{"compound": "TiN (100), bare", "system": "MoCl5 adsorbed on a full inhibitor layer of 1,2-ethanedithiol (bound by ethanedithiol → C2H5S2* + ½ H2; 3.4 per nm²), less one molecule per cell,, 1.78 nm² cell", "method": "optB88-vdW//r²SCAN+rVV10", "remark": "not checked against measurements; the reference layer relaxed to a lower form", "molecular adsorption energy (negative if bound) [eV]": -3.51}